Calculated properties

Zr$_{5}$HfN$_{5}$ in C2/m, dilute-limit Ge incorporation by r2SCAN -> enthalpy of solution of Ge substituting for N 1.79 eV, enthalpy of solution of Ge substituting for N at the solubility limit 3.93 eV, change in supercell volume on replacing one nitrogen atom with germanium 17.4 Å^3
Hf$_{5}$Ga$_{2}$N$_{3}$ in R-3m, dilute-limit Ge incorporation by r2SCAN -> enthalpy of solution of Ge substituting for N 2.21 eV, enthalpy of solution of Ge substituting for N at the solubility limit 3.15 eV, change in supercell volume on replacing one nitrogen atom with germanium 17.3 Å^3